[r²SCAN] Mn1 Zn2 (Fd-3m): average volume per atom = 14.4 A^3/atom